DFT results

- tetragonal VSn2 (space group #140), (101) surface, 10.3 Å film: BEEF-vdW near-Fermi-level density of states (DOS, window half-width ≈ 0.2 eV) 0.770 states/eV per atom
- tetragonal CuSn4 (space group #125), (100) surface, 6.3 Å film: r2SCAN meta-GGA (remark: doubtful) near-Fermi-level density of states (DOS, window half-width ≈ 0.2 eV) 0.343 states/eV per atom
- tetragonal HfZr2Ag (space group #123), (110) surface, 8.9 Å film: HSE06 hybrid DFT near-Fermi-level density of states (DOS, window half-width ≈ 0.2 eV) 0.856 states/eV per atom
- tetragonal Hf4IrAu (space group #123), (110) surface, 6.8 Å film: DFT-LDA near-Fermi-level density of states (DOS, window half-width ≈ 0.2 eV) 1.058 states/eV per atom
- orthorhombic Ti3Se (space group #63), (010) surface, 9.4 Å film: GGA-PBEsol near-Fermi-level density of states (DOS, window half-width ≈ 0.2 eV) 1.174 states/eV per atom
- Ir2Rh7 (space group P-31m), (11-20) surface, 7.0 Å film: GGA-PBEsol (remark: doubtful) near-Fermi-level density of states (DOS, window half-width ≈ 0.2 eV) 1.529 states/eV per atom
- monoclinic Ti3Zr2C2N3 (space group #12), (100) surface, 4.5 Å film: vdW-DF-cx near-Fermi-level density of states (DOS, window half-width ≈ 0.2 eV) 0.573 states/eV per atom
- Ir2ZnGa (space group P4/mmm), (110) surface, 10.6 Å film: vdW-DF-C09 (remark: doubtful) near-Fermi-level density of states (DOS, window half-width ≈ 0.2 eV) 0.507 states/eV per atom
- rhombohedral Al2AsSb (space group #166), (010) surface, 7.6 Å film: HSE06 hybrid DFT near-Fermi-level density of states (DOS, window half-width ≈ 0.2 eV) 0.362 states/eV per atom
- tetragonal TiRh5Ga4 (space group #123), (101) surface, 11.5 Å film: r²SCAN+D3(BJ)-ATM near-Fermi-level density of states (DOS, window half-width ≈ 0.2 eV) 0.501 states/eV per atom
- Hf2WGa2 (space group P4/mbm), (100) surface, 10.3 Å film: DFT-LDA near-Fermi-level density of states (DOS, window half-width ≈ 0.2 eV) 0.907 states/eV per atom
- CeRh2Sn2 (space group P4/nmm), (100) surface, 6.6 Å film: GGA-PBEsol near-Fermi-level density of states (DOS, window half-width ≈ 0.2 eV) 1.970 states/eV per atom, near-E_F spin polarization 53.95 %, max. atomic spin moment m_s 0.885 Bohr magnetons